DFT results

Task: estimate the r²SCAN result for BaF12In4 [No. 229].
Answer: L* value 70, redness (a*) 34, CIELAB b* 105 and C* 110